Calculated properties

Calculations on orthorhombic SnPbGe2 in Pmc2_1 with OFR2 yield a ΔHf of 0.16 eV atom⁻¹.
Calculations on rhombohedral YCd2BiO6 in R3 with PBEsol yield a ΔHf of -1.68 eV atom⁻¹.